First-principles data

formula	space group	case	method	remark	result
Cu	Fm-3m	-	r2SCAN+rVV10	-	near-Fermi-level density of states (DOS, window half-width ≈ 0.4 eV) 0.282 states/eV per atom
Ga3Al2P5	C2	(1 0 0)-oriented surface, 4.3 Å film	HSE06 hybrid DFT	-	average distance from each atom to its closest neighbor 2.403 Å; vertical distance between the film's topmost and bottommost nuclei 5.039 Å; smallest interatomic separation 2.268 Å
LaNi2BiSb	P4/nmm	-	MACE-MPA-0 (machine-learned potential)	-	volume 21.6 Å3/atom
Au2Ag3	Immm	(0 1 0)-oriented surface, 8.2 Å film	r2SCAN meta-GGA	-	average distance from each atom to its closest neighbor 2.866 Å; vertical distance between the film's topmost and bottommost nuclei 6.156 Å; smallest interatomic separation 2.852 Å
Ti2Pt2InBi	I-42d	(1 1 0)-oriented surface, 4.4 Å film	rMS-RPBEl	-	computed band gap E_g 0.00 eV
Bi5Sb3S12	Pm	-	MS1	doubtful: it includes the strain energy of another functional's geometry	ΔE_mix vs. Pnma Sb2S3 and Pnma Bi2S3 4.394 meV/atom
AgSnBi	R-3m	neutral interstitial Ag, 24-atom cell	HISS	-	near-Fermi-level density of states (DOS, window half-width ≈ 0.4 eV) 0.228 states/eV per atom
Nb2AgF12	-	Br replacing F (site 3 of 6) in a sheet, 1 in 24	r2SCAN meta-GGA	-	ΔE_sub 1.47 eV
Ni2AuAgSn4	C2/m	(0 1 0)-oriented surface, 6.1 Å film	HSE06 hybrid DFT	doubtful: it includes the strain energy of another functional's geometry	surface formation energy 0.95 J/m²
Hf11ZrFe2Ni2	Amm2	-	PET-OMat-S (machine-learned potential)	-	bulk elastic modulus 117 GPa
Pt2PdAl	Fmmm	neutral Al-on-Pt antisite (12-fold site), 32-atom cell	DFT (PBEsol)	-	near-Fermi-level density of states (DOS, window half-width ≈ 0.4 eV) 0.479 states/eV per atom
Ca2Ni3GaGe4	P-4m2	neutral Ni-on-Ge antisite defect (site 2 of 3), 30-atom cell	vdW-DF3-opt2	-	near-Fermi-level density of states (DOS, window half-width ≈ 0.4 eV) 0.507 states/eV per atom